At the r2SCAN meta-GGA level, Ga4Zn3Ca2Ge (space group P-4m2, No. 115) shows a 400–700 nm absorption cross section per volume of a sphere in water in the small-particle limit of 11 μm²/μm³ and a 700–1350 nm absorption cross section per volume of a sphere in water in the small-particle limit of 5.1 μm²/μm³.
At the r2SCAN meta-GGA level, Sn6GaSr2 (space group Amm2, No. 38) shows a 400–700 nm absorption cross section per volume of a sphere in water in the small-particle limit of 18 μm²/μm³ and a 700–1350 nm absorption cross section per volume of a sphere in water in the small-particle limit of 3.8 μm²/μm³.
According to r2SCAN meta-GGA, Fe2LuSi2 (space group I4/mmm, No. 139) has a 400–700 nm absorption cross section per volume of a sphere in water in the small-particle limit of 18 μm²/μm³ and a 700–1350 nm absorption cross section per volume of a sphere in water in the small-particle limit of 6.4 μm²/μm³.
According to r2SCAN meta-GGA, Sn2Pd4LaSr (space group P-6m2, No. 187) has a 400–700 nm absorption cross section per volume of a sphere in water in the small-particle limit of 27 μm²/μm³ and a 700–1350 nm absorption cross section per volume of a sphere in water in the small-particle limit of 8.1 μm²/μm³.